At the DFT (PBEsol) level, a (001)-oriented surface of CsAuSe₃ (C2/c) (film 10.6 angstroms in thickness) shows an EA of 3.49 eV.
According to r2SCAN meta-GGA, a (110)-oriented surface of La₂NSeF (C2/m) (film 3.8 angstroms in thickness) (remark: doubtful: the cells may differ in a second way, such as a distortion that only some of them made, so their differences needn't come from the stated change) has an EA of 1.63 eV.
According to mTASK, a (112̄0)-oriented surface of HgAsP (R3m) (film 5.1 angstroms in thickness) has an EA of 3.16 eV.
According to HSE06 hybrid DFT, a (100)-oriented surface of Tl₂ZnSiTe₄ (I4̄2m) (film 16.7 angstroms in thickness) has an EA of 4.64 eV.
According to SOGGA, a two-dimensional (2D) nanosheet of HfSnPtSe₆ (R3) (thickness 1 layer) has an EA of 4.80 eV.
According to HSE06 hybrid DFT, a (001)-oriented surface of Na₃Ca₂TaO₆ (Fddd) (film 14.6 angstroms in thickness) has an EA of 0.82 eV.
At the r2SCAN meta-GGA level, a (010) film of Mg2BN2Br (about 10 Å thick, with Al for the outermost B) shows an EA of 2.87 eV.
According to TASK, a (010)-oriented surface of ZrSSe (Pnma) (film 7.7 angstroms in thickness) has an EA of 4.16 eV.